First-principles data

r²SCAN predicts that the C_i-N_i defect pair in Rh (space group Fm-3m) (108-site supercell, C–N distance 2.88 Å, 2 shared host neighbors, C coordinated by 6 Rh and N by 6 Rh) has a change in the relaxation volume on pairing of -0.1 Å³, a largest displacement of a host atom of 0.13 Å, a Bader charge of C of -0.55 e, a shortest C-Rh distance of 1.97 Å, a Bader charge of N of -0.88 e and a shortest N-Rh distance of 1.96 Å.